Simulation summary

compound	symmetry	theory	remark	result	experiment
BaGeSiS4	P2_1/m, No. 11	HSE06	-	calculated minimum direct band gap 3.41 eV; calculated band gap with SOC 3.40 eV	-
Na2MgSiO4	Pna21	r²SCAN shifted to the HSE06 gap	-	static index of refraction (electronic only) 1.53; electronic dielectric constant 2.35; RI at 589 nm 1.55; long-wavelength birefringence 0.007; 589 nm birefringence 0.007; Vd 59	Na2MgSiO4 (isometric): refractive index 1.523 (at 589 nm)
LaIrPdGe2	P4/nmm, No. 129	r²SCAN	-	magnitude of the Pd quadrupole coupling constant 87.1 MHz; highest-frequency Pd NQR line 26.1 MHz	-
LaSc2Ni9	P6_3/mmc, No. 194	r²SCAN	-	mean atomic volume 13.6 Å3/atom	-
VW5Mo4	P4/mmm, No. 123	r²SCAN	-	perceptual lightness L* 79; CIELAB red-green coordinate a* 2; colour coordinate b* 0.00; chroma C* 2	-
SrCoIn4	Pmma, No. 51	r²SCAN	metallic, and in good metals electrons carry most of the heat	B/G 1.53; longitudinal sound velocity vL 3.67 km/s; S-wave velocity VS 2.17 km/s; vm 2.41 km/s; ΘD 250 K; theoretical minimum κL 0.54 W/(m·K)	-
SrSiS3	C2/m, No. 12	r²SCAN	-	elastic modulus c11 49.3 GPa; elastic modulus c12 22.6 GPa; elastic modulus c13 29.9 GPa; elastic modulus c22 93.1 GPa; elastic modulus c23 28.7 GPa; elastic modulus c33 55.3 GPa	-
Sr2NiGe3	Fmmm, No. 69	r²SCAN	-	mean atomic volume 23.6 Å3/atom	-
Sr2Pt3CuGa4	P-4m2, No. 115	r²SCAN	-	Vzz(Sr) 2.22 ×10²¹ V/m²; asymmetry parameter η of the Sr EFG tensor 0.51; magnitude of the Sr quadrupole coupling constant 16.4 MHz; highest-frequency Sr NQR line 2.67 MHz; Vzz(Cu) 3.90 ×10²¹ V/m²; asymmetry parameter η of the Cu EFG tensor 0.00	-
RaReO4	I4_1/a, No. 88	r²SCAN	-	Re–O nearest-neighbor distance 1.78 Å; Ra–O nearest-neighbor distance 2.84 Å	-
La4Mg	I4/mmm	r²SCAN	-	Fermi-level density of states 0.90 per eV per atom	-
Bi4O5I2	P2_1, No. 4	r²SCAN	-	avg. Bader vol. (Bi) 21.0 Å^3; avg. Bader vol. (O) 13.8 Å^3; avg. Bader vol. (I) 45.3 Å^3	-
CsCa(CO3)2	C2/c, No. 15	HSE06	-	calculated single-spin-channel band gap 7.55 eV	-
Mg2Ag6Sn	C2/m, No. 12	r²SCAN	-	real permittivity ε′ at 633 nm -15; Im(ε) at 633 nm 20	-
C10H8ClN3O2Zn	P-1, No. 2	r²SCAN+rVV10	-	mean atomic volume 10.3 Å3/atom	-
Li2CuUSe4	P2/m, No. 10	r²SCAN	-	Cu-site μ_spin magnitude (incl. SOC) 0.18 μ_B; U-site μ_spin magnitude (incl. SOC) 1.54 μ_B	-